C₂Cl₄N₃As (Cmcm)
functional: rVV10
lowest optical-branch frequency at the BZ center (negative for an imaginary mode): 35.88 cm⁻¹